First-principles data

CuInGeSe4 [No. 82] / r2SCAN+rVV10 and r2SCAN (remark: signs depend on the cell's orientation) / d14 coefficient 2.9 pC/N / d15 coefficient 3.6 pC/N / d31 coefficient 3.9 pC/N / d36 coefficient 11.1 pC/N
Cu2HgSiS4 [No. 121] / r2SCAN (remark: signs depend on the cell's orientation) / d14 coefficient -15.0 pC/N / d36 coefficient -1.2 pC/N
Mg2PN3 [No. 36] / r2SCAN (remark: signs depend on the cell's orientation) / d15 coefficient 2.3 pC/N / d24 coefficient 0.4 pC/N / d31 coefficient 6.1 pC/N / d32 coefficient 8.5 pC/N / d33 coefficient -20.0 pC/N
Rb2LiPO4 [No. 36] / r2SCAN (remark: signs depend on the cell's orientation) / d15 coefficient -2.4 pC/N / d24 coefficient 0.1 pC/N / d31 coefficient 0.2 pC/N / d32 coefficient -1.1 pC/N / d33 coefficient 1.3 pC/N
SrAg2SiSe2S2 [C2] / r2SCAN (remark: signs depend on the cell's orientation) / d14 coefficient 6.0 pC/N / d16 coefficient -3.0 pC/N / d21 coefficient 3.3 pC/N / d22 coefficient 0.9 pC/N / d23 coefficient -9.9 pC/N / d25 coefficient 28.9 pC/N
SrWN3 [No. 1] / r2SCAN (remark: signs depend on the cell's orientation) / d31 coefficient 2.6 pC/N / d32 coefficient -3.1 pC/N / d33 coefficient 8.3 pC/N / d34 coefficient -14.7 pC/N / d35 coefficient -11.1 pC/N / d36 coefficient 5.4 pC/N
Y2Be2GeO7 [P-421m] / r2SCAN (remark: signs depend on the cell's orientation) / d14 coefficient 3.0 pC/N / d36 coefficient 1.9 pC/N
SnP2Se3S3 [No. 146] / r2SCAN+rVV10 and r2SCAN (remark: signs depend on the cell's orientation) / d11 coefficient 0.1 pC/N / d14 coefficient -9.9 pC/N / d15 coefficient 2.3 pC/N / d22 coefficient -1.3 pC/N / d31 coefficient 0.6 pC/N / d33 coefficient -2.3 pC/N
Sr2SiSe4 [No. 40] / r2SCAN+rVV10 and r2SCAN (remark: signs depend on the cell's orientation) / d15 coefficient -31.3 pC/N / d24 coefficient 10.4 pC/N / d31 coefficient -13.3 pC/N / d32 coefficient 2.1 pC/N / d33 coefficient 10.5 pC/N
high-pressure orthorhombic iron tetraphosphide / r2SCAN (remark: signs depend on the cell's orientation) / d14 coefficient -1.7 pC/N / d25 coefficient -2.9 pC/N / d36 coefficient 0.9 pC/N
Ag2AlSbS4 [No. 1] / r2SCAN (remark: signs depend on the cell's orientation) / d11 coefficient -15.4 pC/N / d12 coefficient 1.0 pC/N / d13 coefficient 1.6 pC/N / d14 coefficient 12.2 pC/N / d15 coefficient -1.3 pC/N / d16 coefficient -11.2 pC/N
BaAg2TiSe3S [P1] / r2SCAN+rVV10 and r2SCAN (remark: signs depend on the cell's orientation) / d21 coefficient 3.0 pC/N / d22 coefficient 2.5 pC/N / d23 coefficient -5.1 pC/N / d24 coefficient -5.2 pC/N / d25 coefficient 0.5 pC/N / d26 coefficient 19.3 pC/N
Bi3W2SbO12 [No. 1] / r2SCAN (remark: signs depend on the cell's orientation) / d21 coefficient -37.8 pC/N / d22 coefficient -51.2 pC/N / d23 coefficient 50.7 pC/N / d24 coefficient -35.4 pC/N / d25 coefficient -9.0 pC/N / d26 coefficient -15.2 pC/N
BiIn3S4 [No. 9] / r2SCAN+rVV10 and r2SCAN (remark: signs depend on the cell's orientation) / d31 coefficient 5.7 pC/N / d32 coefficient -4.7 pC/N / d33 coefficient -15.8 pC/N / d35 coefficient -10.8 pC/N
TeSe3O9 [No. 9] / r2SCAN (remark: signs depend on the cell's orientation) / d31 coefficient -11.8 pC/N / d32 coefficient -4.3 pC/N / d33 coefficient 5.0 pC/N / d35 coefficient -11.8 pC/N
AlSiAsS [No. 156] / r2SCAN+rVV10 and r2SCAN (remark: signs depend on the cell's orientation) / d15 coefficient 6.2 pC/N / d22 coefficient 0.1 pC/N / d31 coefficient -0.4 pC/N / d33 coefficient 4.0 pC/N